formula & symmetry & theory & remark & ΔE$_{mix}$ vs. P4mm Pb$_{2}$ZrTiO$_{6}$ and P4mm Sr$_{2}$ZrTiO$_{6}$ [meV atom⁻¹] \\
\hline
orthorhombic SrPbZrTiO$_{6}$ & Pmm2 & RPBE & doubtful: it includes the strain energy of another functional's geometry & 1.457 \\